Simulation summary

formula  symmetry  case  functional  remark  result
ZnAlPS  R3m  biaxial ε_∥ = +2%, (10-10) plane  DFT-HSE06  -  theoretical band-gap energy 2.82 eV
TiSiC2  P3m1  -  DFT (LDA)  doubtful  m_e* 0.24 m₀
Y3LuO6  P3m1  -  DFT (LDA)  -  directional harmonic mean hole mass ⟨1/m_h*⟩⁻¹ 0.912 m₀
intermetallic MgTiCu4  F-43m  -  optPBE-vdW  -  formation energy from the elements -0.07 eV/atom